{"compound": "F6 K2 Na1 U1", "space_group": "Fm-3m", "method": "SOGGA", "largest local magnetic moment (spin contribution) [Bohr magnetons]": 2.658}
{"compound": "Mo1 Te8 V1 W2", "space_group": "P3m1", "system": "(0001)-plane biaxial strain: -1.5%", "method": "r2SCAN+rVV10", "largest local magnetic moment (spin contribution) [Bohr magnetons]": 1.172, "E(ε) − E(0) [meV/atom]": 5.725, "average in-plane stress (tensile positive) [GPa]": -2.377}